We ran PBEsol on Co3Ge2S2 (R-3m) (+6.75% shear strain between [0001] and [1-100]) and found that its density of states within about 0.2 eV of the Fermi level is 0.652 states/eV per atom, its spin polarisation near the Fermi level is 10.47 %, its largest spin moment on one atom is 0.124 μB, its energy relative to the unstrained cell is 14.31 meV/atom and its shear stress is 5.028 GPa.
We ran r2SCAN+D3(BJ) on LaSiTe3 (#162) and found that its formation energy is -0.92 eV per atom.